First-principles data

Calculations on vanadium oxydifluoride (space group Cc) with DFT-HSE06 yield a free path beyond which half of the heat is carried at 300 K by the Boltzmann equation in HSE06 of 7.5 nm, a share of the heat-carrying phonons' scattering that is by four-phonon collisions at 300 K by the Boltzmann equation in HSE06 of 13.6 % and a rise in the lattice thermal conductivity in HSE06 at 300 K with one isotope of each element of 0.14 %.